- ThPt2CdBi2 (I-42d, No. 122): r²SCAN+rVV10 density 12.53 g/cm³, energy above competing phases 99 meV/atom, cohesive energy 4.80 eV/atom, states at Fermi level 0.13 per eV per atom